Calculated properties

According to HSE06, alpha′-gallium sesquisulfide [Cc, monoclinic] (+1.2% biaxial strain in the (001) plane) has a theoretical lowest direct band-gap energy E_dir of 2.977 eV, a hole eff. mass (directional harmonic avg.) of 0.935 m₀, an energy difference ΔE with respect to the unstrained lattice of 0.184 meV/atom and a mean biaxial stress (tension positive) of 0.510 GPa. In the lab, unstrained Ga2S3 (Cc) shows a band gap of 2.8 eV.
According to GW (G₀W₀@PBEsol), BaAl2Ti2O8 [P-3, trigonal] has a theoretical lowest direct band-gap energy E_dir of 6.841 eV.
According to PBEsol, CuAg3Si2Se6 [P1, triclinic] (at 2 GPa) (remark: doubtful: the gap is so narrow that the bands may be crossed or inverted) has a theoretical lowest direct band-gap energy E_dir of 0.133 eV.
According to DD-r2SCANH, Cs2KCoC6N6 [Fm-3m, cubic] has a theoretical lowest direct band-gap energy E_dir of 9.694 eV.
According to HISS, CH3F2NOS [P-1, triclinic] (+2% biaxial strain in the (100) plane, other dimensions held) has a theoretical lowest direct band-gap energy E_dir of 7.932 eV.
According to PBE0, CaPb2Te3 [Immm, orthorhombic] (-0.5% uniaxial strain along [010]) has a theoretical lowest direct band-gap energy E_dir of 2.510 eV.
At the TASK level, GeSeTe [P1] shows a theoretical lowest direct band-gap energy E_dir of 0.709 eV.
At the r2SCAN level, Ba2La2O5 [P21/c] (+1.5% biaxial strain in the (001) plane, other dimensions held) shows a theoretical lowest direct band-gap energy E_dir of 4.274 eV.